Formula & Case & Theory & Remark & Valence band maximum of the slab's upper half relative to vacuum [eV] & LUMO level of the upper half of the slab relative to vacuum [eV] \\
\hline
otherwise bare amorphous HfO$_{2}$ slab carrying 0.8 adsorbed HF per nm² & 1.20 nm² slab cell & r2SCAN+rVV10 & one patch of a glass that a learned potential made & -7.00 & -2.62 \\